Calculated properties

Formula	Symmetry	Functional	Result
C19H18O	C2	r²SCAN+rVV10	hole effective mass at 8° from the normal to the ab plane 3.3 m_0; m_h* (∥ b) 7.1 m_0; m_h* (8° from a) 16 m_0
Ca3SiO4Cl2	P21/c	r²SCAN	hole eff. mass (2° from [10−1]) 4.8 m_0; m_h* (∥ b) 5.9 m_0; m_h* (26° from a) 5.9 m_0
C12H20S6	I41/a	r²SCAN+rVV10	hole effective mass in the ab plane 5.4 m_0; m*_h,∥c 2.9 m_0
KCm(NH2)4	C2/c	r²SCAN	m_h* (10° from a) 4.7 m_0; m_h* (∥ b) 11 m_0; hole effective mass at 10° from the normal to the ab plane 19 m_0
TcNaCl4	P-1	r²SCAN+rVV10	m* of holes at 22° from the normal to (100) 2.6 m_0; hole effective mass at 25° from the normal to the ab plane 4.7 m_0; effective hole mass along a direction 17 degrees from the crystallographic b axis 19 m_0
C4H9ClN2	C2/c	r²SCAN+rVV10	m* of holes at 3° from the normal to (100) 12 m_0; hole effective mass at 3° from the c axis 13 m_0; m_h* (∥ b) 14 m_0
C11H9BrN2O2	P-1	r²SCAN+rVV10	hole eff. mass (9° from [11−1]) 3.0 m_0; m_h* (27° from a) 3.6 m_0
AcCmV2O8	I-4m2	r²SCAN	hole effective mass in the ab plane 6.9 m_0; m*_h,∥c 4.1 m_0
ThV2O9Se	Pbcm	r²SCAN	m_h* (∥ b) 7.4 m_0; m*_h,∥c 13 m_0; m*_h,a 26 m_0
In2Tl3KBr6	C2/m	r²SCAN+rVV10	hole eff. mass (2° from [10−1]) 0.46 m_0; hole effective mass along [101] 0.66 m_0; m_h* (∥ b) 1.0 m_0
ErHo2Na3S6	C2/m	r²SCAN	m*_h,a 0.72 m_0; m_h* (∥ b) 0.72 m_0; out-of-plane hole effective mass (⊥ ab) 3.2 m_0
TlNa2K3Cl6	C2/m	r²SCAN+rVV10	hole effective mass at 2° from the c axis 1.7 m_0; m_h* (∥ b) 5.2 m_0; m* of holes at 2° from the normal to (100) 46 m_0